Computed values

With harmonic transition-state theory on rev-vdW-DF2, we obtain for the reaction AlH2(iPr-amd)* → AlH(iPr-amd)* + H* on Al-terminated Ni2Al3(10-11) (iPr-amd: N,N'-diisopropylacetamidinate) (remark: this method missed its lab check on barriers) a log10 k<sub>f</sub>(200 °C) in s⁻¹ of 10.0, a log10 k<sub>f</sub>(300 °C) in s⁻¹ of 10.9, a log10 k<sub>f</sub>(400 °C) in s⁻¹ of 11.6, a log10 of the reverse rate coefficient in s⁻¹ per surface site at 300 °C, for unit coverages of the reacting species of 6.0 and a log10 of the reactive sticking coefficient at 300 °C of 0.0. With LAK ΔSCF on r²SCAN geometries, we obtain for an In atom (neighbours O at 2.07, 2.14, 2.15, 2.15 and 2.19 Å; nearest metal Zn at 3.02 Å; 2.54 Å from the defect) at an O vacancy (charge +2; the missing O was bonded to 2 In and 1 Zn; nearest metals Zn at 2.1 Å, In at 2.5 Å, In at 2.5 Å, Zn at 2.6 Å and In at 3.4 Å) in amorphous In-Zn oxide (In:Zn = 5:1) (remark: not checked against measurements; a learned potential made the glass; without the cell's charged background, about 0.2 eV higher per unit of positive charge) an In 3d binding energy relative to the average for indium in the defect-free film of -0.05 eV. Calculations on a Ga-site vacancy close to the interface of SiO<sub>2</sub> on the polar GaN faces (6.0 Å deep in GaN from interface 1, the Ga-polar (0001) face of GaN in contact with SiO<sub>2</sub>, 4-fold N coordinated) with TASK (remark: one site in one model; not converged with the cell's size; an unsure charge correction; the same calculation in HSE06 missed its lab check) yield a disproportionation energy U_eff for 2 D^q → D^(q+1) + D^(q−1), q = -1 of 0.15 eV and a disproportionation energy U_eff for 2 D^q → D^(q+1) + D^(q−1), q = -2 of 0.61 eV. Calculations on the band of the rock of CH2 bonded to C and Si (mixed with the rock of CH3 bonded to C; rock of CH2 bonded to two C; the higher in wavenumber of 2 such; one mode per cell) at the reacting site after the step O-H* + Si(nPr)Cl3 → O-Si(nPr)Cl2* + HCl on hydroxylated α-Al2O3(0001), with 15.3 bridging OH per nm² (1.4 nm² cell) with r²SCAN+rVV10 (remark: such values missed their lab check in r2SCAN+rVV10; the product may have lower forms) yield a harmonic wavenumber of 813 cm-1.